DFT results

When polar orthorhombic (Pca21) Hf0.5Zr0.5O2 with Zn on 6.25% of the cation sites and compensating vacancies on 3.12% of the O sites (stress-free, one quasi-random Hf15Zr15Zn2O62 cell, uniform polarization reversal through the tetragonal structure) is calculated with DFT (PBEsol) (remark: not checked against measurements), the switching barrier Eb is 35.3 meV per formula unit, the energy difference between the reversed and initial states at fixed dopant positions is 4.9 meV per formula unit and the half of the polarisation reversal 2P_s along the c-axis is 46.2 μC cm⁻².
We ran DFT (r2SCAN) on Ca/Hf co-substituted wurtzite GaN with cation-site fractions of 25% Ca and 25% Hf (fully relaxed, one Ga24Ca12Hf12N48 SQS, uniform switching through the layered hexagonal (P6_3/mmc) structure) (remark: not checked against measurements) and found that its switching barrier Eb is 139.6 meV per formula unit, its energy difference between the reversed and initial states at fixed dopant positions is -3.3 meV per formula unit and its half of the polarisation reversal 2P_s along the c-axis is 99.6 μC cm⁻².
When vacancy-compensated Mg-doped Pca2₁ Hf0.5Zr0.5O2, Mg on 3.12% of cation sites and vacancies on 1.56% of O sites (biaxially strained (-1%) (001) film, single Zr16Hf15MgO63 SQS, coherent polarization reversal by exchange of the polar and nonpolar spacer layers) is calculated with DFT (PBEsol) (remark: not checked against measurements), the switching barrier Eb is 55.6 meV per formula unit, the energy difference between the reversed and initial states at fixed dopant positions is 21.4 meV per formula unit and the half of the polarisation reversal 2P_s along the c-axis is 53.6 μC cm⁻².
When w-GaN:Sc with Sc at 16.7% of cation sites (fully relaxed, one Ga40Sc8N48 SQS, uniform switching through the layered hexagonal (P6_3/mmc) structure) is calculated with r2SCAN+rVV10 (remark: not checked against measurements), the switching barrier Eb is 335.9 meV per formula unit and the energy difference between the reversed and initial states at fixed dopant positions is 0.3 meV per formula unit.
When w-Al0.75Sc0.25N:Y with Y at 8.33% of cation sites (film orientation (0001), biaxial strain +1%, one Al32Sc12Y4N48 SQS, switching path: uniform, via layered hexagonal) is calculated with DFT-LDA (remark: not checked against measurements), the switching barrier Eb is 168.5 meV per formula unit and the energy difference between the reversed and initial states at fixed dopant positions is 13.4 meV per formula unit.
When wurtzite AlN with Mg on 8.33% of the cation sites and Si on 8.33% of the cation sites (stress-free, one quasi-random Al40Mg4Si4N48 cell, lowest unconstrained path found for polarization reversal in 48 formula units) is calculated with r2SCAN+rVV10 (remark: not checked against measurements), the switching barrier Eb is 86.3 meV per formula unit.
We ran HSE06 on r2SCAN+rVV10 geometries on AlN (wurtzite), Sc content 25% of all cation sites, Sc in alternate (0001) layers only (stress-free Al36Sc12N48 supercell, coherent polarization reversal via the layered hexagonal structure) (remark: not checked against measurements) and found that its switching barrier Eb is 130.7 meV per formula unit.
We ran DFT-LDA on w-Al0.75Sc0.25N:La with La at 16.7% of cation sites (unstressed, one Al28Sc12La8N48 SQS, +P to −P along the lowest unconstrained path located, 48 f.u. switched) (remark: not checked against measurements; the path passes a structure below both polar states) and found that its switching barrier Eb is 28.2 meV per formula unit.
We ran HSE06 on r2SCAN+rVV10 geometries on polar orthorhombic Hf0.5Zr0.5O2 (space group Pca2₁) (biaxially strained (+3%) (111) film, single Hf16Zr16O64 SQS, coherent polarization reversal by exchange of the polar and nonpolar spacer layers) (remark: not checked against measurements; may be too low, as this method's own top may lie elsewhere; another path to the same state is lower) and found that its switching barrier Eb is 14.3 meV per formula unit.
When w-Al0.67Sc0.33N:B with B at 8.33% of cation sites (film orientation (0001), biaxial strain -2%, one Al28Sc16B4N48 SQS, switching path: uniform, via layered hexagonal) is calculated with DFT (PBEsol) (remark: not checked against measurements), the switching barrier Eb is 252.6 meV per formula unit and the energy difference between the reversed and initial states at fixed dopant positions is 14.2 meV per formula unit.
We ran DFT (PBEsol) on Ca/Hf co-substituted wurtzite AlN with cation-site fractions of 25% Ca and 25% Hf (unstressed, one Al24Ca12Hf12N48 SQS, +P to −P along the lowest unconstrained path located, 48 f.u. switched) (remark: not checked against measurements) and found that its switching barrier Eb is 33.2 meV per formula unit.
We ran DFT (PBEsol) on w-AlN:In with In at 33.3% of cation sites (unstressed, one Al32In16N48 SQS, +P to −P along the lowest unconstrained path located, 48 f.u. switched) (remark: not checked against measurements) and found that its switching barrier Eb is 93.3 meV per formula unit.
When wurtzite GaN ((0001) film at -3% biaxial strain, uniform polarization reversal through the layered hexagonal structure) is calculated with r2SCAN+rVV10 (remark: not checked against measurements), the switching barrier Eb is 720.8 meV per formula unit.
We ran DFT (PBEsol) on w-AlN:Sc with Sc at 41.7% of cation sites ((0001) film under -1% biaxial strain, one quasirandom Al28Sc20N48 supercell, lowest of the unconstrained polarization-reversal paths found, 48 f.u. reversed) (remark: not checked against measurements) and found that its switching barrier Eb is 58.6 meV per formula unit.
When wurtzite Al0.75Sc0.25N with Ga on 33.3% of the cation sites (stress-free, one quasi-random Al20Ga16Sc12N48 cell, uniform polarization reversal through the layered hexagonal structure) is calculated with DFT (PBEsol) (remark: not checked against measurements), the switching barrier Eb is 171.5 meV per formula unit and the energy difference between the reversed and initial states at fixed dopant positions is 3.0 meV per formula unit.
We ran DFT (r2SCAN) on Ge-alloyed polar Pca2₁ Hf0.5Zr0.5O2 with Ge on 3.12% of cation sites (fully relaxed, one Zr16Hf15GeO64 SQS, uniform shift-across (SA) switching path through Pbcm, O passing through the cation planes) (remark: not checked against measurements) and found that its switching barrier Eb is 165.5 meV per formula unit, its energy difference between the reversed and initial states at fixed dopant positions is 0.3 meV per formula unit and its half of the polarisation reversal 2P_s along the c-axis is 73.0 μC cm⁻².
When polar orthorhombic (Pca21) Hf0.5Zr0.5O2 with Ce on 6.25% of the cation sites ((001) film at -1% biaxial strain, one quasi-random Hf15Zr15Ce2O64 cell, uniform polarization reversal with the polar and spacer layers swapping roles) is calculated with HSE06 on r2SCAN+rVV10 geometries (remark: not checked against measurements), the switching barrier Eb is 48.8 meV per formula unit.
When Te-alloyed polar Pca2₁ Hf0.5Zr0.5O2 with Te on 3.12% of cation sites (fully relaxed at zero stress, one Zr16Hf15TeO64 special quasirandom structure, uniform switching path that exchanges the polar and spacer layers) is calculated with r2SCAN+rVV10 (remark: not checked against measurements; another path to the same state is lower), the switching barrier Eb is 99.2 meV per formula unit.
We ran HSE06 on r2SCAN+rVV10 geometries on ZrO2:(In,Nb) in the polar Pca2₁ phase, on 12.5% and 12.5% of cation sites respectively (unstressed, one Zr24In4Nb4O64 SQS, +P to −P along the lowest unconstrained path located, 32 f.u. switched) (remark: not checked against measurements) and found that its switching barrier Eb is 19.2 meV per formula unit.
When wurtzite Al0.75Sc0.25N with Mg on 2.08% of the cation sites and O on 2.08% of the anion sites (stress-free, one quasi-random Al35Sc12MgN47O cell, uniform polarization reversal through the layered hexagonal structure) is calculated with DFT-LDA (remark: not checked against measurements), the switching barrier Eb is 83.2 meV per formula unit and the energy difference between the reversed and initial states at fixed dopant positions is 10.3 meV per formula unit.
When wurtzite GaN with Mg on 4.17% of the cation sites and Nb on 2.08% of the cation sites (stress-free, one quasi-random Ga45Mg2NbN48 cell, uniform polarization reversal through the layered hexagonal structure) is calculated with r2SCAN+rVV10 (remark: not checked against measurements), the switching barrier Eb is 431.0 meV per formula unit, the energy difference between the reversed and initial states at fixed dopant positions is 0.4 meV per formula unit and the half of the polarisation reversal 2P_s along the c-axis is 132.5 μC cm⁻².
When w-AlN:Sb with Sb at 16.7% of cation sites (unstressed, one Al40Sb8N48 SQS, +P to −P along the lowest unconstrained path located, 48 f.u. switched) is calculated with r2SCAN+rVV10 (remark: not checked against measurements; the saddle is unconfirmed), the switching barrier Eb is 42.7 meV per formula unit.
When Ca/Si co-substituted wurtzite AlN with cation-site fractions of 8.33% Ca and 8.33% Si (film orientation (0001), biaxial strain -2%, one Al40Ca4Si4N48 SQS, switching path: uniform, via layered hexagonal) is calculated with DFT (r2SCAN) (remark: not checked against measurements), the switching barrier Eb is 629.9 meV per formula unit, the energy difference between the reversed and initial states at fixed dopant positions is 1.3 meV per formula unit and the half of the polarisation reversal 2P_s along the c-axis is 141.9 μC cm⁻².
When polar o-HfO2 co-doped with cation-site Y (6.25%) and anion-site F (3.12%) (unstressed, one Hf30Y2O62F2 SQS, +P to −P along the lowest unconstrained path located, 32 f.u. switched) is calculated with r2SCAN+rVV10 (remark: not checked against measurements), the switching barrier Eb is 49.3 meV per formula unit.
When Si-alloyed polar Pca2₁ HfO2 with Si on 6.25% of cation sites (biaxially strained (+2%) (111) film, single Hf30Si2O64 SQS, coherent polarization reversal by exchange of the polar and nonpolar spacer layers) is calculated with DFT-LDA (remark: not checked against measurements; the polar phase is strongly distorted; another path to the same state is lower), the switching barrier Eb is 51.5 meV per formula unit.
When charge-compensated W-doped polar orthorhombic Hf0.5Zr0.5O2 (Pca2_1) with W on 12.5% and vacancies on 6.25% of the cation sites (unstressed, one Zr14Hf12W4O64 SQS, +P to −P along the lowest unconstrained path located, 32 f.u. switched) is calculated with DFT-LDA (remark: not checked against measurements; the polar phase is strongly distorted), the switching barrier Eb is 24.9 meV per formula unit.
We ran r2SCAN+rVV10 on polar orthorhombic (Pca21) ZrO2 with Y on 6.25% of the cation sites and compensating vacancies on 1.56% of the O sites ((111) film at +2% biaxial strain, one quasi-random Zr30Y2O63 cell, uniform polarization reversal with the polar and spacer layers swapping roles) (remark: not checked against measurements) and found that its switching barrier Eb is 15.9 meV per formula unit, its energy difference between the reversed and initial states at fixed dopant positions is 10.0 meV per formula unit, its half of the polarisation reversal 2P_s along the c-axis is 40.3 μC cm⁻² and its spontaneous polarization along the film normal is 22.9 μC cm⁻².
We ran DFT-LDA on w-GaN:B with B at 2.08% of cation sites (unstressed, one Ga47BN48 SQS, +P to −P along the lowest unconstrained path located, 48 f.u. switched) (remark: not checked against measurements) and found that its switching barrier Eb is 120.8 meV per formula unit.
When w-AlN:Sc with Sc at 29.2% of cation sites (fully relaxed, one Al34Sc14N48 SQS, uniform switching through the layered hexagonal (P6_3/mmc) structure) is calculated with HSE06 on r2SCAN+rVV10 geometries (remark: not checked against measurements), the switching barrier Eb is 100.2 meV per formula unit.
We ran DFT (r2SCAN) on polar orthorhombic (Pca21) ZrO2 ((001) film at 0% biaxial strain, uniform polarization reversal through the tetragonal structure) (remark: not checked against measurements) and found that its switching barrier Eb is 42.4 meV per formula unit and its half of the polarisation reversal 2P_s along the c-axis is 51.7 μC cm⁻².
We ran DFT-LDA on charge-compensated Y/Ti co-doped polar orthorhombic ZrO2 (Pca2_1) with Y on 6.25% and Ti on 3.12% of cation sites and vacancies on 1.56% of O sites (fully relaxed, one Zr29Y2TiO63 SQS, uniform shift-across (SA) switching path through Pbcm, O passing through the cation planes) (remark: not checked against measurements) and found that its switching barrier Eb is 124.8 meV per formula unit, its energy difference between the reversed and initial states at fixed dopant positions is 4.6 meV per formula unit and its half of the polarisation reversal 2P_s along the c-axis is 67.2 μC cm⁻².
We ran DFT (PBEsol) on vacancy-compensated Pb-doped Pca2₁ Hf0.5Zr0.5O2, Pb on 3.12% of cation sites and vacancies on 1.56% of O sites (cell relaxed to zero stress, single Zr16Hf15PbO63 SQS, all units switched together via the tetragonal structure) (remark: not checked against measurements) and found that its switching barrier Eb is 62.2 meV per formula unit, its energy difference between the reversed and initial states at fixed dopant positions is 38.3 meV per formula unit and its half of the polarisation reversal 2P_s along the c-axis is 49.1 μC cm⁻².